Calculated properties

Task: estimate the r²SCAN result for LiOsO2F2 [P21/c, no. 14].
Answer: mean Bader basin volume (Li) 3.1 Å³, mean Bader basin volume (Os) 10.6 Å³, mean Bader basin volume (O) 12.0 Å³ and mean Bader basin volume (F) 13.3 Å³